{"compound": "reaction CH3C(CH2)CHC(CH3)CH2O* → dmpd* + O* on Ru(0001)", "system": "dmpd: 2,4-dimethylpentadienyl", "method": "optB88-vdW//rev-vdW-DF2", "remark": "the same calculation in rev-vdW-DF2 missed its lab check", "reaction barrier measured from the adsorbed reactant [eV]": 0.67}
{"compound": "the reaction Mo(N(CH3)2)* → Mo* + N(CH3)2* on Mo(321)", "method": "rev-vdW-DF2", "remark": "this method missed its lab check", "reaction barrier measured from the adsorbed reactant [eV]": 0.35}